First-principles data

With PBEsol, we obtain for GaSb (gallium antimonide) [I-4m2, #119] a volume of 23 A^3/atom. With PBEsol, we obtain for ordered Ge₀.₁₂₅Si₀.₈₇₅ [Pm, #6] a GH of 59.47 GPa, an aggregate Young's modulus Y (VRH) of 146.4 GPa, a Poisson's ratio (Hill) of 0.231, a theoretical Vickers hardness (Hv, empirical model) of 8.979 GPa and a polycrystalline longitudinal sound velocity of 7.862 km s⁻¹. With PBE, we obtain for ordered In₀.₂₅Al₀.₇₅As₀.₇₅Sb₀.₂₅ [Ima2, #46] a hole effective mass (harmonic mean over directions) of 0.204 m_e. Calculations on wurtzite ZnTe [P63mc] with PBEsol (remark: doubtful) yield a static dielectric constant of 11. Experimentally, ZnTe (zincblende) has a static permittivity of 10.1 (clamped). Calculations on GaBN₂ [R3m, #160] with HSE03 yield a theoretical Eg of 3.8 eV. Calculations on Zn₃S₂Se [P3m1, #156] (+2.4% isotropic strain within the (11-20) plane) with PBEsol yield a hole effective mass (harmonic mean over directions) of 0.298 m_e. Calculations on Sr₂TaSnO₆ (strontium tantalum tin oxide) [Fm-3m, #225] with LAK yield a theoretical Eg of 0.0 eV. With revTPSS, we obtain for Ge₇C [P3m1, #156] (+0.8% isotropic strain within the (0001) plane) (remark: doubtful: the k-mesh, or the interpolation on it, may be too coarse) a density of states within about 0.2 eV of the Fermi energy of 0.094 states/eV per atom. With SCAN, we obtain for B6N5Sb [Cm] (remark: doubtful: it includes the strain energy of another functional's geometry) a heat of formation of -0.5 eV/atom. With r2SCAN, we obtain for Mg2SnGeO4 [Cm] (remark: doubtful: it includes the strain energy of another functional's geometry) a heat of formation of -1.9 eV/atom. Calculations on ordered CuIn₀.₅Al₀.₅O₂ [Imm2, #44] with r2SCAN (remark: doubtful) yield a hole effective mass (harmonic mean over directions) of 3.290 m_e. Calculations on RuNiGe₂ (ruthenium nickel germanide) [Pmn2₁, #31] (-3% isotropic strain within the (010) plane) with PBEsol yield an energy difference ΔE with respect to the unstrained lattice of 15.81 meV atom⁻¹ and a mean in-plane normal stress in the tension-positive convention of -5.691 GPa. Calculations on hexagonal graphite (C) with optB88-vdW yield a K0 of 166 GPa. Measurements on C (P63/mmc) find a bulk modulus of 35.8 GPa (graphite). Calculations on CaZn₃Cr₄O₁₂ (calcium zinc chromium oxide) [Im-3, #204] with PBE+U yield a volume of 10 A^3/atom. Calculations on ordered Ge₁.₅Si₁.₅N₄ [Pm, #6] ([010] axis strained uniaxially by -2.25%) with PBEsol yield an energy difference ΔE with respect to the unstrained lattice of 8.401 meV atom⁻¹ and a tension-positive uniaxial stress of -10.41 GPa. Calculations on ZrWN₂ (zirconium tungsten nitride) [P-6, #174] with PBEsol yield a volume of 11 A^3/atom. With PBEsol, we obtain for Hf₄VC₅ (hafnium vanadium carbide) [I4/mmm, #139] a volume of 12 A^3/atom. Calculations on face-centered cubic Mo with LDA (VWN) yield a density of states within about 0.2 eV of the Fermi energy of 1.249 states/eV per atom and an average Fermi velocity of 5.578 10⁵ m/s. With PET-MAD-S 1.6 (machine-learned potential), we obtain for Cd₂HfGeO₆ [R3, #146] a lowest Γ-point phonon frequency excluding acoustic modes (imaginary reported as negative) of 113.0 cm⁻¹. Calculations on Na₂LiS₃ (sodium lithium sulfide) [Amm2, #38] (P = 1.5 GPa) with PBE yield a volume of 20 A^3/atom. With r2SCAN, we obtain for Ta₄NbCr₃C₄ (tantalum niobium chromium carbide) [Pm, #6] (constrained to the Ta₄NbMo₃C₄ lattice) a density of states within about 0.4 eV of the Fermi energy of 0.583 states/eV per atom. Calculations on CuAu-ordered GaAs₀.₅Sb₀.₅ (+2.4% isotropic strain within the (001) plane) with MACE-MPA-0 (machine-learned potential) yield an energy difference ΔE with respect to the unstrained lattice of 6.308 meV atom⁻¹ and a mean in-plane normal stress in the tension-positive convention of 1.532 GPa. Calculations on Cu₂HgPbTe₄ (copper mercury lead telluride) [I-42m, #121] with r2SCAN yield a heat of formation of -0.2 eV/atom. Calculations on ZrSe2 [Fm-3m] with AM05 (remark: doubtful) yield a density of states within about 0.2 eV of the Fermi energy of 0.511 states/eV per atom.